r2SCAN gives TiNbO4 (titanium niobium oxide) (space group I-4m2) (-2% uniaxial strain along [001]) a lowest optical-branch frequency at the BZ center (negative for an imaginary mode) of 101.6 cm-1.

PBEsol gives La3Zn2Ga (space group P4/mmm) a lowest optical-branch frequency at the BZ center (negative for an imaginary mode) of 62.81 cm-1.

PBEsol gives FeAl2Si (iron aluminum silicide) (space group P63/mmc) a lowest optical-branch frequency at the BZ center (negative for an imaginary mode) of 149.3 cm-1.

PET-OMat-S (machine-learned potential) gives Ag2CdGeSe3Te (space group Cm) (+1.6% biaxial strain in the (010) plane, other dimensions held) a lowest optical-branch frequency at the BZ center (negative for an imaginary mode) of 29.45 cm-1.